melt-quenched amorphous InGaZnO4 (quench rate 3 K/ps), O atom (neighbours Ga at 1.82 Å (which has 3 O), In at 2.13 Å (5 O), In at 2.19 Å (6 O); 2.79 Å from the defect) at an O vacancy (charge +1; the missing O was bonded to 1 In and 2 Ga; nearest metals Ga at 1.8 Å, Ga at 2.0 Å, In at 2.5 Å, In at 3.2 Å and Ga at 3.7 Å)
functional: DFT (r2SCAN)
remark: a learned potential made the glass; this form is never the stable one in HSE06
local s spin magnetization inside the PAW sphere: 0.003 electrons
atomic p spin population (PAW sphere): 0.084 electrons

amorphous 4:1:1 indium-gallium-zinc oxide, In atom (bonded to 5 O; 3.99 Å from the defect) at an O vacancy (charge +2; the missing O was bonded to 1 In, 1 Ga and 2 Zn; nearest metals In at 2.3 Å, Zn at 2.4 Å, Zn at 2.5 Å, Ga at 3.1 Å and Zn at 3.2 Å)
functional: DFT (r2SCAN)
remark: such values missed their lab check, which had only other elements; a learned potential made the glass; includes a lasting rearrangement of the glass
¹¹⁵In nuclear quadrupole coupling constant (C_Q): -257 MHz
EFG asymmetry parameter η: 0.64